First-principles data

1. SrLaZnNbO6 (P21), (012) surface: r2SCAN surface energy 1.19 J/m²
2. Ti4Au5C3 (Pmmn): r2SCAN magnetic moment 0.00 μB per atom
3. PtMoO4 (C2/c): r2SCAN magnetic moment 0.00 μB per atom
4. CsZr12Ge12Sb8Te4 (Fmmm): r²SCAN+rVV10, for its lowest face surface energy 0.20 J/m², work function 2.45 eV
5. PbIn2S4 (Pnma): r²SCAN+rVV10 computed least direct gap 2.08 eV
6. NiTe3 (P-3m1): r²SCAN+rVV10 formation energy -0.13 eV per atom
7. InGaO2 (R-3m): r2SCAN formation energy -1.64 eV per atom
8. Cs9K3Mn2W4O24 (P-1): r²SCAN+U bulk modulus 24 GPa
9. Li6Nb5WOF35 (P1): r²SCAN+rVV10 formation energy -3.31 eV per atom
10. Cd3Te2Se (Cc): r²SCAN+rVV10 electrons' distance to the next band at their edge 1.25 eV, holes' least distance to the next band, among the states near their edge 0.00 eV, hole mass in the lightest direction 0.43 mₑ, hole mass in the heaviest direction 0.94 mₑ, distance from the holes' edge to the other spin's 0.00 eV, holes' distance to the next band at their edge 0.02 eV
11. magnesium scandium selenide (MgSc2Se4) (Imma): r2SCAN volume 23.2 Å³ per atom
12. CdIn2GeN4 (P-42m): r²SCAN+rVV10 shear modulus 61 GPa, Young's modulus 162 GPa